* Sr3Pd6Sn2 [#229]: r²SCAN volume 22.6 Å³ per atom
* Ac2InSbO7 [#74]: r²SCAN electrons per atom (filled shells, Ac 5f) 0.4, band centre from the valence band top (filled shells, Ac 5f) -1.97 eV, electrons per atom (filled shells, Sb 5s) 0.7, band centre from the valence band top (filled shells, Sb 5s) -7.73 eV, electrons per atom (filled shells, Sb 5p) 1.1, band centre from the valence band top (filled shells, Sb 5p) -4.31 eV